Calculated properties

Compound; Case; Functional; Remark; Lowest-formation-energy charge state with the Fermi level at the valence band edge of amorphous Si3N4 [e]; Stable defect charge for the Fermi level at the bottom of the conduction band of amorphous Si3N4 [e]
Cl_i near the SiO2/Si3N4 interface; distance to interface 2 = 2.5 Å, in a-SiO2, CN(N) = 1 at q = +1, CN(Si) = 1 at q = -1; r2SCAN; "one site in one model; shallow levels aren't counted"; 0.00; -1